amorphous InGaZnO4 (cooled at 270 K/ps), In atom (neighbours O at 2.07, 2.08, 2.09, 2.16 and 2.57 Å; nearest metal Zn at 3.03 Å; 3.21 Å from the defect) at interstitial H (charge +1; as a hydroxyl; nearest metals Ga at 2.3 Å, Ga at 2.5 Å, In at 3.2 Å, Ga at 3.4 Å and In at 3.5 Å) by HSE06 on r2SCAN geometries (remark: such values missed their lab check, which had only other elements; a learned potential made the glass; includes a lasting rearrangement of the glass) → nuclear quadrupole interaction constant C_Q(¹¹⁵In) 336 MHz, asymmetry parameter η of the electric field gradient tensor 0.61
Bi migration along the Σ9 (221)[1-10] symmetrical tilt grain boundary in fcc Cu by GGA-PBEsol (remark: the same calculation in r2SCAN missed its lab check) → activation energy for migration of the Bi–vacancy pair on Cu sites along [1-10] 1.09 eV, migration energy of the Bi interstitial or interstitialcy along [11-4] 0.77 eV
a free-standing (001) film of 6 cation layers cut from polar orthorhombic (Pca21) Hf0.5Zr0.5O2, polar axis c, Hf and Zr in alternate planes, with 2 HCl taken up on each face per 26 Å² cell, faces named by its polarization as cut by one-shot HSE06 on r2SCAN+rVV10 orbitals and geometries (remark: not checked against measurements; the film left that phase as it relaxed, and what it became depends on the search; sensitive to the arrangement of H; the k-mesh can miss a band edge) → IE (positive polar face) 8.63 eV, VBM depth below the vacuum level of the negative polar face 8.63 eV, electron affinity of the positive polar surface 3.59 eV, P− surface electron affinity 3.59 eV, theoretical band gap (counting any surface states) 5.0 eV
the aqueous cleavage of the Si-N bond of Si(NH2)-NH at a corner of the cage Si4(NH)6, whose other corners bear H (a cluster model of silicon nitride) by water (helped by H3PO4), 3 further explicit waters, etchant at 1 mol/L, associative path by ωB97M-V/C-PCM//B3LYP-D4 (remark: this method missed its lab check; the change with temperature is unreliable; ωB97M-V's Si-N barriers are far below those from measured etch rates) → log10 of the per-bond transition state theory rate in s⁻¹ at 80 °C in 1 M etchant 7.5, log10 of the per-bond transition state theory rate in s⁻¹ at 160 °C in 1 M etchant 6.5